crystal	space group	system	method	remark	result
adsorbate-free Pt(111)	-	surface Pt atom (bonded to H and 9 Pt; 0.1 Å above the adsorbate-free surface's top heavy atom) beside the adsorbed product of the step OH* → O* + H* (earlier: OH is adsorbed alone), surface coverage 0.94 nm⁻²	r²SCAN+rVV10	the program warned about the relaxation's electronic state; the product may have lower forms	d(Pt–H) 1.54 Å; length of the shortest platinum–platinum bond 2.75 Å; longest Pt–Pt bond 2.87 Å
wurtzite ZnO	P63mc	Cu on Zn's site next to a vacancy of Zn, net spin 3 μB at charge 0 and 2 μB at charge -1	HSE	a lower electronic state was found; such values missed their lab check	emission FWHM at 0 K for electron capture in charge state 0 0.43 eV
gas-phase ligand exchange MoHCp(CO)3 + SiH2Cl2 → MoCpCl(CO)3 + SiH3Cl	-	-	ωB97M-V//ωB97X-D3(BJ)	-	Eckart tunnelling correction κ for the highest-energy TS at 100 °C 1; Eckart tunnelling correction κ for the highest-energy TS at 200 °C 1; Eckart tunnelling correction κ for the highest-energy TS at 300 °C 1; Eckart tunnelling correction κ for the highest-energy TS at 400 °C 1
Ni2Si	Pnma, no. 62	nickel-site chromium, lowest-energy inequivalent site	optB86b-vdW on r²SCAN geometries	not checked against measurements	solution energy of Cr relative to bulk Cr and bulk Ni 1.03 eV
a-In-Ga-O (cation ratio In:Ga = 1:2)	-	O atom (neighbours Ga at 1.82 Å (which has 4 O), In at 2.21 Å (7 O), In at 2.22 Å (5 O); 2.97 Å from the defect) at an O vacancy (charge 0; the missing O was bonded to 1 In and 2 Ga; nearest metals In at 1.7 Å, Ga at 1.8 Å, Ga at 2.8 Å, Ga at 3.1 Å and In at 3.3 Å)	HSE06 ΔSCF on r²SCAN geometries	not checked against measurements; a learned potential made the glass; includes a lasting rearrangement of the glass	ΔBE(O 1s) relative to the O mean in the defect-free film -0.85 eV
In-Ga-Zn oxide (amorphous, 1:1:2 metal atomic ratio)	-	O atom (bonded to 2 Ga and 1 Zn; 3.72 Å from the defect) at interstitial H (charge +1; as a hydroxyl; nearest metals Zn at 2.4 Å, Zn at 2.6 Å, Zn at 2.8 Å, Ga at 2.9 Å and In at 3.0 Å)	LAK on r²SCAN geometries	such values missed their lab check; a learned potential made the glass; includes a lasting rearrangement of the glass	electric quadrupole coupling constant C_Q of the O-17 nucleus 4.37 MHz
near-interface Si2O≡Si• center with added Cl in HfSiO4/Si(001)	-	0.6 Å deep in Si, interface 2, bottom Si(001)/HfSiO4 interface	r²SCAN	one site in one model; the site was built around H, so may be tight; a lower structure may be missing; not checked against measurements	passivation energy relative to Cl2 molecules (negative if exothermic) with the Fermi level at Si midgap -2.45 eV; passivation reaction energy ΔEr (products minus reactants, HCl source, 1/2 H2 by-product, EF at mid-gap of Si) -1.48 eV
Ni(CH2CHCH2)2* → Ni(CH2CHCH2)(CH2CHCH)* + H* on Al/Ni-terminated NiAl(110) with 6.4 preadsorbed CH3 per nm²	-	in-plane cell area 0.94 nm²	RPBE//rev-vdW-DF2	the barrier may be far too high, as the path may not begin at the reactant's lowest pose; the reactant is unbound in this method, so this means little	barrier height from the adsorbed reactant to the transition state 2.43 eV
O substituted for the threefold N of a dangling bond backed by two Si and one Ga, near the interface of Si3N4 with the polar faces of GaN	-	Ga-face (0001) GaN/a-Si3N4 interface 1, 1.4 Å into the Si3N4	r²SCAN	one site in one model; the defect moves or rebonds away from this site; not checked against measurements	passivation energy with atoms taken from or released to O2 and N2 molecules, EF at mid-gap of GaN (negative exothermic) -3.01 eV
Cl-adsorbed GaN(10-10) (θ = 4.1 Cl/nm², initially adsorbate-free surface)	-	reaction 1/2 Cl2(g) → Cl(surface), surface area of 0.99 nm² per cell	rev-vdW-DF2//r²SCAN+rVV10	not checked against measurements	coverage-averaged reaction energy, 0 → this coverage -1.45 eV; average reaction energy from 2.0 per nm² to this coverage -1.53 eV
initially bare Cu(110), then modified (added Cl: 8.4 per nm²)	-	recoil ejection of CuCl from the surface, kick along the outward normal to the group CuCl as a whole with ligands that it shared with its neighbours, which has 7 Cu-Cu, 1 Cu-Cl and 2 Cl-Cu bonds to the surface and whose Cu lies 1.82 Å below the highest atom, 0.72 nm² cell at 0 K, one trajectory after a recoil of 5.587 eV	r²SCAN molecular dynamics	-	maximum restoring force on CuCl 2.12 eV/Å; upward displacement of the CuCl at maximum restoring force 0.610 Å; CuCl desorption angle, measured from the normal as it comes clear 29 deg; in-plane translational energy of CuCl on leaving the surface 0.21 eV; KE_rot + KE_vib of CuCl as it clears the surface 0.20 eV; total kinetic energy of the slab atoms at the moment the CuCl comes clear 0.57 eV
layered hexagonal (held flat) Zn0.67Mg0.33O with Ge on 4.17% of the cation sites and compensating vacancies on 4.17% of the cation sites	-	stress-free, one quasi-random Zn28Mg16Ge2O48 cell	r²SCAN	not checked against measurements	a-axis lattice constant 3.444 Å; c 4.328 Å
diamond cubic Si	-	carbon–tellurium defect pair (C(Si)–Te(Si)), charge +1, spin 1/2, about C3v symmetry, nucleus: Si with 4 Si at 2.35 to 2.36 Å, 5.51 Å from the atom with the most spin, mean of 3 alike	DD-PBE0 on HSE06 geometries	sensitive to the k-mesh	site spin magnetisation (Voronoi-cell integration) 0.014 electrons
initially bare Au(100), after adsorbing 17.8 H per nm²	-	removal of one surface atom as AuH(g), 1.34 nm² cell	rev-vdW-DF2//r²SCAN+rVV10	not checked against measurements; a rebuilt layer, which a real surface needn't reach; an upper bound	energy of removal at the most favourable site found, using surface ligands where any are needed 2.35 eV
organosilicate glass (SiCOH) with CH2 as a quarter of its bridges (modelled as Si32C16O48H32)	-	reaction Si-C + H2S → Si-SH + H-C of one molecule with one Si-C bond, lowest found in a search over such bonds	rev-vdW-DF2 on r²SCAN+rVV10 geometries	the same calculation in r2SCAN+rVV10 missed its lab check on reaction energies; the glass is a bond-switching model	reaction energy ΔE referenced to the isolated molecule and the bare glass, negative if favorable -0.62 eV
diamond (C)	-	oxygen–sulfur defect pair (O(C)–S(C)), charge +2, atom: S with 3 C at 1.68 Å and 1 O at 2.17 Å, part of the defect	PBEsol ΔSCF on r²SCAN geometries	such values missed their lab check, which had only other elements; one k-point can split like atoms by about 0.3 eV	S 2p BE shift referenced to the sulfur-on-carbon defect with charge +2 -2.59 eV
native N atom near the interface of Si4O5N2 on Si(001)	-	0.6 Å into the Si from interface 1, total charge +1, reaction: H in a bond of the channel → H on the interface's N	HISS + transition-state theory with a kT/h prefactor	one path at one site in one model; the products have a lower arrangement; not checked against measurements	log10 of the ZPE-corrected reverse rate constant in s⁻¹ at 125 °C -1.9; log10 of the ZPE-corrected reverse rate constant in s⁻¹ at 400 °C 4.4
amorphous In-Ga-Zn oxide (In:Ga:Zn = 1:4:1)	-	Ga atom (bonded to 4 O; 3.66 Å from the defect) at an O vacancy (charge 0; the missing O was bonded to 2 Ga and 1 Zn; nearest metals Ga at 1.6 Å, Zn at 1.7 Å, Ga at 2.2 Å, Ga at 2.6 Å and In at 3.3 Å)	HSE06 on r²SCAN geometries	such values missed their lab check; a learned potential made the glass	nuclear quadrupole coupling constant C_Q of ⁷¹Ga 11.5 MHz
O-vacancy defect near the interface of an amorphous La2O3 film on amorphous SiO2	-	4-coordinated site (all La) in amorphous La2O3, 2.9 Å away from interface 2	HSE	one site in one model; the carrier is trapped on other atoms nearby; this method missed its lab check	a_iso (139La, atom with the most spin, q = +1) 402.0 MHz
reaction Ti(NH3)CpCl* → Ti(NH2)CpCl* + H* on N/Ti-terminated TiN(100)	-	-	harmonic transition-state theory on r²SCAN+rVV10//rev-vdW-DF2	the same calculation in rev-vdW-DF2 missed its lab check on barriers	log10(kf/s⁻¹) at 200 °C 8.9; log10(kf/s⁻¹) at 300 °C 9.5; log10(kf/s⁻¹) at 400 °C 9.9; log₁₀(k_−1/s⁻¹), reverse step, per site with θ = 1 for each reacting adsorbate, T = 300 °C 2.2
wurtzite AlN with As on 8.33% of the anion sites	-	stress-free, Al48N44As4 cell	HSE06 on r²SCAN+rVV10 geometries	this method missed its lab check	calculated energy gap (counting any defect levels) 4.24 eV
hydroxylated α-Al2O3(1-102), with 4.1 terminal OH and 4.1 bridging OH per nm², after replacing 8.2 OH per nm² by F	-	surface area of 1.22 nm² per cell	HSE06//r²SCAN+rVV10	a rebuilt layer, which a real surface needn't reach; the starting surface has a lower form	E_VBM − E_vac for the upper half of the slab -8.55 eV; conduction band minimum of the slab's upper half relative to vacuum -2.43 eV
OH-terminated amorphous SiO2 (4.1 OH nm⁻²)	-	band of the symmetric N-C stretch of CH3 bonded to N (one mode per cell) at the reacting site before the step O-H* + (O)2Hf(C5H5)(NMe2)* → (O)3Hf(C5H5)* + HNMe2 (earlier: HfCp(NMe2)3 binds at O-H and loses NMe2 as HNMe2, then the grafted group loses NMe2 as HNMe2 to another O-H), in-plane cell area of 1.5 nm²	r²SCAN+rVV10	such values missed their lab check in r2SCAN+rVV10; one small patch, and a learned potential made the glass	harm. freq. 968 cm-1; ν̃_harm with H replaced by ²H 838 cm-1
the reaction Al(N(CH3)2)2(acac)* → Al(N(CH3)2)(acac)* + N(CH3)2* on Al-terminated Ni2Al3(10-11)	-	acac: acetylacetonate	rev-vdW-DF2	-	Al–N distance in the transition state, breaking bond 3.36 Å; magnitude of the TS imaginary frequency with the slab atoms held fixed 64 cm-1; net Bader charge of the adsorbate at the transition state -2.45 e; ΔZPE‡ (forward) -0.06 eV